HfZrN2Br2, two-dimensional structure, +1.5% in-plane uniaxial strain perpendicular to the shortest lattice vector | LDA | ionization potential: 6.42 eV
Zr4SSe7, sheet, +1.5% biaxial strain in its plane | WC | ionization potential: 5.83 eV
ZrSn3S8, sheet, -2.4% biaxial strain in its plane | LDA | ionization potential: 6.63 eV
Ge2SSe, sheet, +1% uniaxial strain along a shortest lattice vector | PBEsol | ionization potential: 4.43 eV
PtSe2, sheet, +0.5% uniaxial strain in its plane, at right angles to a shortest lattice vector | r2SCAN | ionization potential: 5.95 eV
In2Ga2SSe3, sheet | HSE06@PBE (remark: doubtful) | ionization potential: 6.58 eV
GeSb2Te4, two-dimensional structure | HSE06@PBE (remark: doubtful) | ionization potential: 4.58 eV
ordered WSe1.5Te0.5, two-dimensional structure, biaxial strain ε∥ = +0.8% | HSE06 (remark: doubtful) | ionization potential: 5.18 eV
MoSTe, sheet, -1.5% biaxial strain in its plane | PBEsol (remark: doubtful) | ionization potential: 4.59 eV
GeSe, two-dimensional structure, biaxial strain ε∥ = +3% | MS2 | ionization potential: 4.81 eV
WMoSe4, sheet, +3.6% uniaxial strain in its plane, at right angles to a shortest lattice vector, other dimensions held | PBE | ionization potential: 5.20 eV
WMoS2Se2, two-dimensional structure | PBEsol | ionization potential: 5.51 eV
Bi5SbSe9, two-dimensional structure | optB88-vdW | ionization potential: 6.00 eV
InTe, two-dimensional structure, lattice parameters set to InSe values | LAK | ionization potential: 5.16 eV
ordered Ge0.5Sn0.5Se2, two-dimensional structure | WC | ionization potential: 5.81 eV
NaSbBr4, two-dimensional structure, lattice parameters set to AgSbBr4 values | AM05 | ionization potential: 6.62 eV
In3AlGa2Se6, two-dimensional structure, biaxial strain ε∥ = +4.8% | PBEsol (remark: doubtful) | ionization potential: 5.85 eV
FeAu2SiS4, two-dimensional structure | r2SCAN | ionization potential: 5.21 eV
ordered Hf0.8Ti0.2Se2, two-dimensional structure, biaxial strain ε∥ = +2% | r2SCAN | ionization potential: 6.01 eV
HfPt2SSe5, two-dimensional structure, uniaxially strained by +2% along a shortest lattice vector | HSE06@PBE (remark: doubtful) | ionization potential: 5.98 eV
InBiSb4Se6Te3, two-dimensional structure, biaxial strain ε∥ = +1.2% | PBEsol (remark: doubtful) | ionization potential: 5.45 eV
SnO, two-dimensional structure | r2SCAN | ionization potential: 5.78 eV
Bi2Se2Te, two-dimensional structure | LDA | ionization potential: 6.09 eV
SnTe, two-dimensional structure, uniaxially strained in-plane by +1.5%, normal to a shortest lattice vector, remaining dimensions unchanged | PBEsol (remark: doubtful: the k-points may have missed a band edge, or a crossing of bands) | ionization potential: 4.10 eV